We ran GGA-PBE on a neutral Al-on-Ag antisite in AlAg3 (Pm-3m) (32-atom cell, Al-rich) and found that its energy of formation is -0.10 eV.
When a 2D sheet of BiSbSeTe<sub>2</sub> (R3m) (1L nanosheet) is calculated with PBE0@PBE, the computed minimum direct energy gap is 1.898 eV.